Crystal, Space group, Case, Method, Remark, Result
ordered Hf0.5Zr0.5O2, Pc, "complex of Ti substituting for Hf and C substituting for O, polar orthorhombic phase, Hf and Zr in alternate (001) planes, charge -1, spin 1/2, on the O site with 2 Hf and 1 Zr at a mean 2.11 Å, about C1 symmetry, nucleus: Ti with 1 C at 1.90 Å and 6 O at 2.06 to 2.42 Å, part of the defect, 1.9 Å from the atom with the most spin", DD-PBE0 on HSE06 geometries, not checked against measurements; this charge is never the stable one, quadrupole coupling eQVzz/h of ⁴⁷Ti -49.5 MHz
O-vacancy–N complex near the interface of HfO2 on SiO2 on Si(001), -, d = 0.1 Å from interface 1 (upper Si(001)/a-SiO2 interface) into amorphous SiO2, HSE06 hybrid DFT, one site in one model; this method missed its lab check, transition level above valence band of Si (+1/0) 0.36 eV; transition level above valence band of Si (0/-1) 0.36 eV
hydroxylated anatase TiO2(001) at a terminal OH coverage of 4.7 nm⁻², -, "surface O atom (bonded to 2 Ti, and to Ti of the adsorbate; 1.1 Å below the adsorbate-free surface's top heavy atom) beside the adsorbed product of the step O-TiCl3* + H2O → O-TiCl2(OH)* + HCl (earlier: TiCl4 binds at O-H and loses Cl as HCl), 0.78 nm⁻² coverage", r2SCAN on r2SCAN+rVV10 geometries, the real surface's full reconstruction is left out; the product may have lower forms, "Bader charge of O (ground state) -1.14 e; Bader charge of O (with the core hole, counting its charge) -0.74 e"
non-crystalline Ga-Zn oxide of metal composition Ga:Zn = 1:5, -, "O atom (bonded to 4 Zn; to 3 Zn without the defect; 3.35 Å from the defect) at interstitial H (charge -1; as a hydroxyl; nearest metals Zn at 2.4 Å, Zn at 2.5 Å, Zn at 2.5 Å, Zn at 2.8 Å and Zn at 3.1 Å)", LAK on r2SCAN geometries, "such values missed their lab check; a learned potential made the glass; it may ionize in a larger cell; metals trap two of the electrons, and in HSE06 such forms are almost never as stable as charge +1", quadrupole coupling C_Q of ¹⁷O 1.79 MHz
an extra W atom in amorphous Si3N4, -, "charge 0, mean over cells", HSE06 on r2SCAN geometries, "not checked against measurements; a learned potential made the glass; the guest binds to a flaw of the glass in some cells; a saddle is unconfirmed; a lower path may be missing; the glass settles at the lowest site, which raises the barrier", barrier to migrate 10 Å from its lowest site 5.28 eV
hydroxyl-terminated beta-Ga2O3 (010) surface carrying 5.8 OH/nm² at terminal sites and 5.8 OH/nm² at bridging sites, -, "C atom (in C9H17N2Zr; bonded to H, 2 C and Zr; one of 5 alike) of the adsorbed product of the step O-H* + ZrCp(NMe2)3 → O-Zr(C5H5)(NMe2)2* + HNMe2, 0.73 nm⁻² coverage", r2SCAN ΔSCF on r2SCAN+rVV10 geometries, not checked against measurements; the product may have lower forms, "core-level C 1s binding-energy shift (relative to C bonded to H, 2 C and Zr in gaseous ZrCp(NMe2)3) -0.27 eV; initial-state part of the C 1s shift (relative to C bonded to H, 2 C and Zr in gaseous ZrCp(NMe2)3) 0.69 eV; final-state (screening) part of the C 1s shift (relative to C bonded to H, 2 C and Zr in gaseous ZrCp(NMe2)3) -0.96 eV"
(0001)-oriented wurtzite Al0.67Sc0.33N between short-circuited silicon-terminated NiSi2(111) electrodes, -, "8 cation planes thick, ordered alloy with zigzag chains of the rarer cation, fluorite-type NiSi2 strained to fit the film, abrupt single-domain model, polarized from bottom to top, with one N vacancy in the outermost layer at the top interface, one per 83 Å², neutral cell", r2SCAN+rVV10, not checked against measurements, number of electrons that the defect gives the bottom electrode's own atoms (Bader) 0.12; number of electrons that the defect gives the top electrode's own atoms (Bader) 1.26
"bare Ge(100), with buckled dimers (p(2×2))", -, "reaction H2S → SH* + H* (dissociative adsorption), cell cross-section 1.28 nm² parallel to the surface", rev-vdW-DF2//r2SCAN+rVV10, r2SCAN+rVV10 missed its lab check on barriers, activation barrier (from the adsorbed state) 0.23 eV; transition-state energy (relative to the separated reactants) -0.43 eV; reverse barrier 0.78 eV